Simulation summary

Task: estimate the rev-vdW-DF2 result for an ordered monolayer of the phosphonic acid C12H27O3P (R-PO(OH)2 → RPO3H* + ½ H2, R = dodecyl) on clean Cu(100) (remark: not checked against measurements; a small difference, which magnifies errors; at one density or more, a proton has passed between the heads, so the equation gives their average form).
Answer: ΔE per added molecule (4.51 → 5.26 molecules/nm², ΔE < 0 favorable) -2.4 eV